Computed values

monoclinic zirconium(IV) oxide (P2_1/c), Mg_Zr–Ge_Zr pair, charge -1, spin 1/2, about C1 symmetry, nucleus: Zr with 7 O at 2.01 to 2.33 Å, 2.16 Å from the atom with the most spin / PBEsol on HSE06 geometries (remark: this charge is never the stable one) / quadrupole interaction constant eQV_zz/h for zirconium-91: -38.4 MHz / Voronoi spin population of the atom: -0.012 electrons